full-Heusler ScPd2Sn
functional: rev-vdW-DF2
N(E) within ~0.2 eV of EF: 0.510 states/eV per atom
Fermi velocity averaged over the Fermi surface: 4.913 10⁵ m/s

Mg3AgGa2Al3 (P-62m)
functional: hybrid DFT (HSE06)
incompressibility: 67 GPa

W2IrRh (P4/mmm)
functional: DFT (LDA)
formation energy: -0.3 eV per atom

silicon(IV) sulfide (P21/c)
functional: DFT (LDA)
remark: doubtful: it includes the strain energy of another functional's geometry
formation energy: -0.7 eV per atom
experiment: SiS2 (Ibam): formation enthalpy = -250.6 kJ/mol (298 K)

PbCdSn2Se4 (lead cadmium tin selenide) (P2/m), -1.5% [100] uniaxial strain
functional: r²SCAN+SOC
E_strained − E_unstrained: 0.980 meV atom⁻¹
uniaxial stress (tension positive): -0.780 GPa

Al4PAsSb2 (I-42m)
functional: MACE-MPA-0 (machine-learned potential)
polycrystalline shear modulus in the Voigt-Reuss-Hill approximation: 30.91 GPa
E_VRH: 80.03 GPa
elastic constant C11: 91.03 GPa
elastic constant C12: 49.90 GPa
elastic constant C13: 52.18 GPa
elastic constant C33: 94.23 GPa

Ag-Sn compound Ag5Sn (C2)
functional: DFT-PBEsol
lowest Γ-point phonon frequency excluding acoustic modes (imaginary reported as negative): 69.74 cm⁻¹
electron-phonon coupling parameter: 0.304
electron mean free path at room temperature: 15.43 nm

HfZr2TiN4 (Cmmm)
functional: DFT-PBEsol
remark: without LO-TO splitting
highest-frequency Γ mode without LO–TO splitting: 577 cm⁻¹

Fe-Sn compound Fe5Sn (Cmmm)
functional: DFT-PBEsol
formation energy: 0.1 eV per atom

Cu5AgSi (copper silver silicide) (P4/mmm)
functional: MS-PBEl
N(E) within ~0.2 eV of EF: 0.314 states/eV per atom

Mg3GeN (Pm-3m)
functional: DFT-PBEsol
N(E) within ~0.2 eV of EF: 0.568 states/eV per atom

fluorite calcium difluoride, -2.25% strain along the [111] axis, no transverse cell relaxation
functional: DFT (LDA)
calculated Eg: 7.5 eV
experiment: unstrained CaF2 (Fm-3m): band gap = 12.1 eV